Simulation summary

formula; space group; case; theory; remark; result
dissociation of adsorbed MoNBr3 into adsorbed MoNBr2 and Br on Mo/N-terminated β-Mo2N(001); -; -; r²SCAN+rVV10//rev-vdW-DF2; this method puts whole depositions too far uphill; reaction energy (each species adsorbed separately) -0.01 eV
isolated neutral Zr–Ag atom pair; -; lowest electronic state found, classical scattering by the repulsive part of the potential, by centre-of-mass energy; scalar-relativistic LDA; not checked against measurements; "momentum-transfer cross section (at 100 eV) 4.74 Å²; momentum-transfer cross section (at 300 eV) 3.08 Å²; momentum-transfer cross section (at 1000 eV) 1.78 Å²; momentum-transfer cross section (at 3000 eV) 0.953 Å²"
tetragonal (P42/nmc) ZrO2 with In on 3.12% of the cation sites and Ta on 3.12% of the cation sites; -; stress-free, one quasi-random Zr30InTaO64 cell; r²SCAN+rVV10; not checked against measurements; "Hill bulk modulus 188 GPa; Hill shear modulus 57 GPa"
α-cristobalite SiO2(101) surface with 4.9 single silanol groups per nm²; -; "Mo atom (in Cl4HMoO; bonded to O and 4 Cl, and to O of the surface) of the adsorbed product of the step O-H* + MoOCl4 → O-MoCl4(OH)*, coverage 0.61 per nm²"; r²SCAN+rVV10; the product may have lower forms; "bond length Mo-O 1.81 Å; shortest bond length Mo-Cl 2.28 Å; longest bond length Mo-Cl 2.46 Å; bond length Mo-O (to the surface) 1.87 Å; height above the adsorbate-free surface's top heavy atom 1.5 Å"
free-standing (011) slab of monoclinic (P21/c) ZrO2 with 8 cation layers; -; with 3 H2O taken up on each face per 38 Å² cell; r²SCAN+rVV10; not checked against measurements; energy relative to the bulk monoclinic (P21/c) phase and free H2O at 0 K -56.7 meV per cation
Hf0.5Zr0.5O2 (Pca2₁) doped with Si at 6.25% of the cation sublattice; -; (001) film at -3% biaxial strain, one quasi-random Hf15Zr15Si2O64 cell, single domain, axis 1 the long one and 3 along the polarization as counted from fluorite; r²SCAN+rVV10; -; clamped-ion elastic constant C33 443 GPa
ZnInGaO4; R3m; Fe at the In position, ordered model, charge +2, 3 unpaired electrons, no free-carrier scattering, averaged over directions; r²SCAN + T-matrix and Boltzmann transport; "this method missed its lab check on dopants that give free carriers; the defect's scattering is probably a little low; leaves out scattering by the defect's spin or reorientation; the change in the bonds probably reaches beyond the atoms calculated; the real, disordered material conducts heat much less well"; "threshold defect concentration (lowering the lattice thermal conductivity at 300 K by 10%) 4e+19 cm⁻³; threshold defect concentration (lowering the lattice thermal conductivity at 300 K by 50%) 7.6e+20 cm⁻³"
rutile TiO2 with 1 In for Ti and 1 Cl for O in 8 formula units; -; lowest arrangement found, stress-free, space group Cm, the ideal rutile cell's axes a ≤ b, single domain at 0 K and fixed strain; r²SCAN+rVV10 with PBEsol's Born charges and ε∞; "this method missed its lab check; a very soft mode makes the permittivity uncertain along one axis; the cell is polar, so this may be a frozen ferroelectric's response; undoped rutile TiO2 comes out much too soft"; "mean static permittivity 233; static permittivity along a 340; static permittivity along b 311; static permittivity along c 48.3"
clean TiN(100) vs. amorphous Si3N4 (4.3 NH2/nm², 4.3 NH/nm²); -; "initial uptake of tricarbonyl(2,3-dimethylbutadiene)ruthenium after the inhibitor ethanol (100 Pa; a layer with a one-molecule gap in each cell wherever it stays), precursor at 10 Pa"; transition-state theory on optB88-vdW//r²SCAN+rVV10 (no better than guessing on published processes); "r2SCAN+rVV10 missed its lab check on sticking probabilities; first steps on ideal surfaces, not a film's selectivity; one patch of a glass that a learned potential made; the limits are for a further step that takes 1 s or no time; the slab has a lower form; this approach missed its lab check on selectivity; uptake on Si3N4 is rough; uptake on TiN(100) may be too low"; "lower limit of log10 of the uptake rate on TiN(100) over that on Si3N4 (150 °C) -8.5; lower limit of log10 of the uptake rate on TiN(100) over that on Si3N4 (250 °C) -10.0; lower limit of log10 of the uptake rate on TiN(100) over that on Si3N4 (350 °C) -10.9; upper limit of log10 of the uptake rate on TiN(100) over that on Si3N4 (150 °C) -6.8; upper limit of log10 of the uptake rate on TiN(100) over that on Si3N4 (250 °C) -6.0; upper limit of log10 of the uptake rate on TiN(100) over that on Si3N4 (350 °C) -5.4"
MoCl4/Mo(321) adsorption system; -; -; r²SCAN+rVV10//rev-vdW-DF2; "the same calculation in rev-vdW-DF2 missed its lab check on binding energies; some starts fell apart, so it may be short-lived"; "harmonic free energy of adsorption at 10 Pa (200 °C) -4.80 eV; harmonic free energy of adsorption at 10 Pa (300 °C) -4.52 eV; harmonic free energy of adsorption at 10 Pa (400 °C) -4.25 eV"
Ru; P6_3/mmc; substitutional In on the Ru site at a prismatic ⟨a⟩ edge dislocation, Burgers vector 1/3⟨11-20⟩, line along [0001], glide plane (1-100), one defect per 8.5 Å of line; RPBE on PBEsol geometries; the same calculation in r2SCAN missed its lab check in other metals; binding energy to the dislocation (positive if they attract) 2.00 eV
CrB-type NiB; -; -; HSE06; not checked against measurements; "Fermi surface area summed over both spins 28.3 Å⁻²; mean Fermi velocity 7.87 ×10⁵ m/s; density of states at the Fermi level 0.187 states/(eV atom)"
Pt3O4; Pm-3n; r2SCAN structure; HSE06; -; mean Fermi velocity 5.66 ×10⁵ m/s
4H-SiC; -; F–vacancy complex (F_C–V_Si), 4H polytype, charge 0, spin 1/2, on the hexagonal site of C and the quasi-cubic site of Si, about C1 symmetry, nucleus: Si with 4 C at 1.83 to 1.90 Å, 1.83 Å from the atom with the most spin, the 2nd highest in isotropic coupling's size of 3 such; r²SCAN on HSE06 geometries; -; net spin on the atom (in its Voronoi cell) 0.001 electrons
a-Ta2O5; -; one H2 molecule, at one cell's lowest site, centred 2.66 Å from the nearest atom of the undisturbed glass, closest contact H to O 2.41 Å, at rest; r²SCAN+rVV10; a learned potential made the glass; "Bader charge of the molecule 0.00 e; bond length in the molecule 0.750 Å; largest displacement of an atom of the glass 0.11 Å; strain energy of the glass 0.02 eV"
the reaction SiO* → O* + Si* on Rh(211); -; -; RPBE//rev-vdW-DF2; not checked against measurements; reaction energy (each species adsorbed separately) 0.24 eV
W(CO)6/Ta(110), clean surface; -; coverage 0.81 per nm², reacted: split into WC5O5 (on Ta) and CO (on Ta), 1 W-C bond opened; vdW-DF2; "the same calculation in r2SCAN+rVV10 missed its lab check; other products may be lower"; reactive adsorption energy from the gas (negative if exothermic) -4.95 eV
amorphous multicomponent oxide with In, Ga and Zn cations in a mole ratio of 3:1:1; -; "O atom (of a hydroxyl; neighbours In at 2.13 Å (which has 6 O), In at 2.18 Å (6 O), In at 2.25 Å (6 O); H at 0.975 Å; 0.98 Å from the defect) at interstitial H (charge +1; as a hydroxyl; nearest metals In at 2.4 Å, In at 2.5 Å, In at 2.6 Å, Ga at 3.1 Å and In at 3.1 Å)"; HSE06 on r²SCAN geometries; "such values missed their lab check; a learned potential made the glass"; "quadrupole coupling C_Q of ¹⁷O -5.49 MHz; field-gradient asymmetry η 0.15"
gaseous SiMe2(SMe); -; name: (methanethiolato)dimethylsilicon; ωB97M-V//ωB97X-D3(BJ); -; "change in the cation's energy on relaxing from the neutral's geometry -1.09 eV; change in the anion's energy on relaxing from the neutral's geometry -0.68 eV"
gaseous TaF4(NCO)⁻; -; doublet, anion of: tetrafluoro(isocyanato)tantalum; ωB97X-D3(BJ); -; "Hirshfeld charge on the Ta atom 0.67 e; least positive Hirshfeld charge on one F atom -0.31 e; most positive Hirshfeld charge on one F atom -0.30 e; Hirshfeld charge on the isocyanato ligand -0.44 e; Hirshfeld spin population on the Ta atom 0.79; lowest Hirshfeld spin population on one F atom 0.01"
c-Si; -; In–Zn complex (In_Si–Zn_Si), charge 0, spin 1/2, about Cs symmetry, nucleus: Si with 4 Si at 2.36 to 2.37 Å, 3.82 Å from the atom with the most spin, mean of 2 alike; r²SCAN on HSE06 geometries; "the cell is far too small for this state; the isotropic part lacks core polarization"; "isotropic ²⁹Si hyperfine coupling a -6.18 MHz; axial ²⁹Si hyperfine coupling b (A∥ = a + 2b) -2.36 MHz"
one Li atom on free-standing monolayer 1H-MoSe2 with a vacancy of one Mo and three of its Se neighbours (cut from the upper face); -; -; HSE06+rVV10 on r²SCAN+rVV10 geometries; the same calculation in r2SCAN+rVV10 missed its lab check; "binding energy (at its deepest site, against the free atom, positive if bound) 2.91 eV; energy relative to the free atom (at the transition state for passing through) -2.63 eV; energy relative to an adatom on the pristine sheet (at its deepest site) -1.28 eV; energy relative to an adatom on the pristine sheet (at the transition state for passing through) -1.00 eV"
gaseous V(O)H2⁺; -; triplet, rearranged, cation of: dihydridooxovanadium; ωB97X-D3(BJ); -; "V-O distance 1.524 Å; shortest V-H distance 2.104 Å"
B3-type GaN:Zr with cation-site occupancies of 6.25% Zr and 2.08% compensating vacancies; -; stress-free, one quasi-random Ga44Zr3N48 cell; r²SCAN+rVV10; not checked against measurements; energy relative to the wurtzite phase 23.0 meV per formula unit